DFT results

| formula | space group | theory | result |
|---|---|---|---|
| CaMgGeO4 | Pnma | evGW0 from r2SCAN | least direct gap by evGW0 7.16 eV |
| rhombohedral Ag$_3$YTe$_3$ | R$\bar{3}$, rhombohedral | r2SCAN | electronic permittivity by r2SCAN 10.12 |
| β-CdP$_2$ | - | HSE06 with spin-orbit coupling where it matters, averaged at 300 K, over all directions | mean hole mass in HSE06 0.90 mₑ |
| hexagonal Hf$_3$CaN$_4$ | P6$_3$/mmc, hexagonal | PBEsol | shear modulus 152 GPa; Young's modulus 371 GPa |